DFT results

* La2PdAs2 (P63/mmc), at 1.5 GPa: PET-OMAD-S (machine-learned potential) V/N 24 Å³ per atom